DFT results

(0 0 1)-oriented ZrIr₂Si surface (space group Cmcm), 13.8 Å thin film by vdW-DF -> electronic density of states near the Fermi level (within about 0.2 eV) 0.682 states/eV per atom
Nb₂CSSe (space group P3m1) by rVV10 -> electronic density of states near the Fermi level (within about 0.2 eV) 0.246 states/eV per atom
Ti₂CuSn (space group P4/mmm), Sn_{Ti}[0], 32-atom cell, chemical potentials of the pure elements by r2SCAN -> E_form 0.95 eV
(0 1 0)-oriented MnPt₆Zn₅ surface (space group Cmmm), 6.0 Å thin film by r2SCAN (remark: not the ground state) -> work function φ 4.79 eV